compound & space group & case & functional & result \\
\hline
Ca-Pt-Zn-In compound Ca$_2$Pt$_2$ZnIn$_3$ & #8 & - & r²SCAN & number of electrons in occupied 5p states per In atom 2.5; centre of gravity of the occupied In 5p states with respect to the Fermi energy -2.86 eV \\
Y$_8$C$_3$OSe$_3$ & #166 & - & r²SCAN & interband ε$_2$ at 3 eV 6.7; interband ε$_2$ at 5 eV 6.9 \\
KNiAsO$_4$ & #148 & - & r²SCAN+U & Pugh ratio (K/G) 2.21; longitudinal sound velocity 5.39 km/s; transverse speed of sound 2.86 km/s; mean acoustic wave velocity 3.20 km/s; Θ$_D$ 389 K; minimum lattice thermal conductivity 1.0 W/(m K) \\
Sr2Rh5Bi4 & Fmmm & - & r²SCAN & average interband ε₂ between 800 and 2500 nm 32 \\
FeB-type YPt & Pnma & - & r²SCAN & resistivity–mean free path product along the worst axis 24.2 ×10⁻¹⁶ Ω m² \\
La-Sc compound LaSc$_2$ & #164 & - & r²SCAN & ε$_1$ at 633 nm -11; imaginary part of the dielectric function at 633 nm 22 \\
FeCoGa2 & I4/mmm & - & r²SCAN & E$_f$ -0.09 eV per atom \\
scandium manganese silicide Sc$_2$Mn$_{12}$Si$_7$ & #174 & - & r²SCAN & volume 14.1 Å^3/atom \\
Mg2AuGa & Fm-3m & 197Au Mössbauer spectrum & r²SCAN & Mössbauer quadrupole splitting of gold 0.00 mm/s \\
C$_6$H$_6$O$_3$ & #2 & - & r²SCAN+rVV10 & average Bader volume per C atom 8.8 Å³; average Bader volume per H atom 5.3 Å³; average Bader volume per O atom 15.2 Å³ \\
monoclinic ThRb$_2$Br$_4$Cl$_2$ & C2/m & - & HSE06 & calculated energy band gap 5.36 eV \\
Sr-Ca-Mg compound Sr$_4$Ca$_8$Mg & #12 & - & r²SCAN & EFG tensor eigenvalue V$_{zz}$ for Mg 0.33 ×10²¹ V/m²; asymmetry parameter of the electric field gradient at Mg 0.41; Mg quadrupolar coupling magnitude 1.59 MHz; max. NQR freq. (Mg) 0.463 MHz \\
Ce4B2N5 & C2/m & - & r²SCAN & average Bader volume per Ce atom 17.9 Å³; average Bader volume per B atom 5.3 Å³; average Bader volume per N atom 13.7 Å³ \\
Ti-Ru-Rh compound Ti$_4$Ru$_3$Rh & #47 & - & r²SCAN & interband ε$_2$ at 3 eV 29; interband ε$_2$ at 5 eV 15 \\
lithium thallium protactinium chloride LiTlPaCl$_6$ & #163 & - & r²SCAN+rVV10 & size of the spin moment per protactinium atom with spin-orbit interaction included 0.86 Bohr magnetons; total spin magnetic moment with spin-orbit coupling 0.93 μB per formula unit \\
calcium molybdenum nitride Ca$_3$MoN$_3$ & #176 & - & r²SCAN & average net Bader charge per Ca atom 1.41 e; average net Bader charge per Mo atom 1.07 e; average net Bader charge per N atom -1.74 e \\
KLi4NbO5 & P-1 & - & r²SCAN & number of electrons in occupied 3p states per K atom 6.0; mean energy of the filled potassium 3p states measured from the valence band edge -12.51 eV; number of electrons in occupied 4d states per Nb atom 2.6; mean energy of the filled niobium 4d states measured from the valence band edge -3.26 eV; number of electrons in occupied 2p states per O atom 5.2; mean energy of the filled oxygen 2p states measured from the valence band edge -1.78 eV \\
Mg-Rh-In compound Mg$_4$Rh$_2$In$_3$ & #12 & - & r²SCAN & reflectance trough wavelength 470 nm; reflectance at the dip minimum 45 % \\
Ge(SO4)2 & R3 & - & r²SCAN & E$_f$ -1.36 eV per atom \\
C$_{11}$H$_{10}$N$_2$O$_3$ & #2 & - & r²SCAN+rVV10 & average net Bader charge per C atom 0.18 e; average net Bader charge per H atom 0.09 e; average net Bader charge per O atom -0.74 e; average net Bader charge per N atom -0.37 e \\
potassium hexafluororhodate(IV) & #164 & - & r²SCAN & calculated smallest valence-to-conduction band separation at the same k-point 0.53 eV \\
Ca-La-Cu compound CaLaCu$_{10}$ & #47 & - & r²SCAN & calculated energy band gap 0.00 eV \\
V-W-Pd compound VWPd$_6$ & #187 & - & r²SCAN & V atomic magnetic moment μ(V) 1.80 Bohr magnetons; W atomic magnetic moment μ(W) -0.25 Bohr magnetons \\
cobalt iridium oxide Co$_2$IrO$_6$ & #136 & - & r²SCAN+U & volume 9.3 Å^3/atom \\